Simulation summary

Formula  Symmetry  Case  measured  Method  Remark  Ionization energy [eV]
alpha-quartz SiO2  -  (10-10) slab, slab thickness = 7.2 Å  SiO2 (amorphous): ionisation energy = 9.4 eV  HSE06@PBE  -  8.82
InGa3AlAs5  Cm, #8  (010) slab, slab thickness = 6.2 Å  -  HSE06@PBE  -  5.44
Cd3HgZnTe5  Cm, #8  (010) slab, slab thickness = 4.5 Å  -  GGA-PBE  -  5.18
MgHg2S3  P3m1  (11-20) surface, 4.1 Å film  -  PBEsol+D3(BJ)  -  5.97
GeSnO4  Cmmm, #65  (010) slab, slab thickness = 10.0 Å  -  HSE06@PBE  -  8.46
SbBr3  C2/m, #12  two-dimensional structure, 1 ML  -  PBE+D3(BJ)  -  6.66
SnSiGe2  P3m1  (11-20) surface, 6.2 Å film, hydrogen-capped  -  rev-vdW-DF2  -  5.19
BiSbS3  R3m, #160  two-dimensional structure, 2-layer stack  -  DFT-LDA  doubtful  6.06
SiGe  C2/c, #15  (001) slab, 8.3 Å film with H-terminated surfaces  -  DFT-LDA  -  5.10
Li2CaSiO4  I-42m  (100) surface, 7.6 Å film  -  r²SCAN  -  7.22
In3PAsSb  Imm2, #44  (100) slab, slab thickness = 8.6 Å  -  r²SCAN  -  4.86
NaCl  -  thin (110)-oriented layer, roughly 8 angstroms thick  -  PBE+rVV10L  -  6.36
Sn2SiGe3  Cm, #8  (010) slab, 6.4 Å film with H-terminated surfaces  -  HSE  -  5.13
GaAl2P2N  Imm2, #44  (100) slab, slab thickness = 7.2 Å  -  AM05  -  5.05
CdCl2  P-4m2  sheet, 3 layers  -  PBE0@PBE  -  9.22
MgZnO2  P3m1, #156  (11-20) slab, slab thickness = 9.9 Å  -  GGA-PBE  -  5.76